Calculated properties

When Cu2HgSnS2Te2 (#5) is calculated with HSE06 (remark: doubtful: the average over energy may be far from the value at the Fermi level itself, and can even change the other way), the density of states within about 0.4 eV of the Fermi level is 0.026 states/eV per atom.